Within r2SCAN+D3(BJ), AlSeCl₇ [P1] (remark: without LO-TO splitting) is found to have a highest-frequency Γ mode without LO–TO splitting of 530 cm⁻¹.